DFT results

1. GaCsSb2 (space group No. 33), (1 0 0)-oriented surface: r2SCAN+rVV10 VBM depth below vacuum 1.83 eV
2. WO3 (space group Fd-3m), (100) surface: r2SCAN+U VBM depth below vacuum 8.78 eV
3. cristobalite-type BAsO4 (space group I-4), (100) surface: r²SCAN VBM depth below vacuum 9.03 eV
4. AlCu3GeS5 (space group No. 4), (0 0 1)-oriented surface: r²SCAN VBM depth below vacuum 5.21 eV
5. PN2H (space group No. 19), (1 0 0)-oriented surface: r2SCAN+rVV10 VBM depth below vacuum 5.16 eV
6. MgGeN2 (space group No. 122), (1 1 0)-oriented surface: r²SCAN VBM depth below vacuum 5.53 eV
7. NaK2TeSe2Cl (space group No. 38), (0 1 0)-oriented surface: r2SCAN+rVV10 VBM depth below vacuum 3.95 eV
8. HfSe2O6 (space group No. 148), (0001)-oriented surface: r2SCAN+rVV10 VBM depth below vacuum 6.00 eV
9. SnBi2Te4 (space group No. 166), (0001)-oriented surface: r2SCAN+rVV10 VBM depth below vacuum 5.26 eV
10. Li2Te (space group No. 194), (11-22)-oriented surface: r2SCAN+rVV10 VBM depth below vacuum 5.11 eV
11. LiBO2 (space group Pbcm), (001) surface: r²SCAN VBM depth below vacuum 6.96 eV
12. VOHF (space group No. 160), (11-20)-oriented surface: r2SCAN+rVV10 VBM depth below vacuum 3.11 eV
13. BaCu2O4 (space group Cmmm), (021) surface: r2SCAN+rVV10 VBM depth below vacuum 5.27 eV
14. TaAlCa2N4 (space group No. 82), (1 0 0)-oriented surface: r²SCAN VBM depth below vacuum 3.74 eV
15. La2Si2P5H (space group No. 4), (1 0 2)-oriented surface: r²SCAN VBM depth below vacuum 4.35 eV
16. BaLi2SiSe4 (space group No. 121), (1 0 0)-oriented surface: r2SCAN+rVV10 VBM depth below vacuum 6.06 eV
17. CaTiO3 (space group R-3c), (10-14) surface: r²SCAN VBM depth below vacuum 6.73 eV
18. Ga2TlKTe3 (space group No. 12), (1 0 -1)-oriented surface: r2SCAN+rVV10 VBM depth below vacuum 4.60 eV
19. AlInN2 (space group No. 33), (1 0 0)-oriented surface: r2SCAN+rVV10 VBM depth below vacuum 5.43 eV
20. GeSi3C4 (space group No. 26), (0 1 0)-oriented surface: r²SCAN VBM depth below vacuum 5.49 eV
21. MgB2N2 (space group No. 166), (10-14)-oriented surface: r2SCAN+rVV10 VBM depth below vacuum 2.36 eV
22. MgTiN2 (space group I-42d), (110) surface: r2SCAN+rVV10 VBM depth below vacuum 4.51 eV
23. Sn6Zn7K4Sb10 (space group No. 160), (11-20)-oriented surface: r²SCAN VBM depth below vacuum 4.04 eV
24. Co2NiSrO6 (space group No. 63), (0 0 1)-oriented surface, without spin polarization: r2SCAN+U VBM depth below vacuum 2.08 eV